Simulation summary

According to r2SCAN, an O atom (bonded to 1 In, 1 Ga and 2 Zn; 3.97 Å from the defect) at an O vacancy holding one H (charge -1; as H on metal; the missing O was bonded to 1 In, 1 Ga and 2 Zn; nearest metals Zn at 1.7 Å, Zn at 1.8 Å, Ga at 1.8 Å, In at 2.6 Å and Zn at 3.3 Å) in a-InGaZnO4 (cooling rate 270 K/ps) (remark: such values missed their lab check; a learned potential made the glass; it may ionize in a larger cell; metals trap two of the electrons, and in HSE06 such forms are almost never as stable as charge +1) has a quadrupole coupling C_Q of ¹⁷O of 2.93 MHz and a field-gradient asymmetry η of 0.64.
According to r2SCAN+rVV10, a C atom (bonded to 3 H and Al; C-Al 2.01 Å) of intact adsorbed AlMe3 on non-crystalline SiO2 carrying 4.1 OH per nm² of surface (θ = 0.69 nm⁻²) (remark: one small patch, and a learned potential made the glass; the surface is metastable, as it has a lower form; at best metastable, as a reacted form is lower) has a bond length C-H of 1.10 Å and a height above the adsorbate-free surface's top heavy atom of 1.6 Å.